compound  space group  system  functional  workfunction [eV]
Pd2B  Pnnm  (010) surface, 10.2 Å film  SG4  4.44
calcium gold antimonide Ca₂Au₆Sb  -  slab cut parallel to the (10-10) plane, about 11 Å thick, orientation given in the ordered crystal's axes, with copper in place of the outermost gold  HSE06  3.39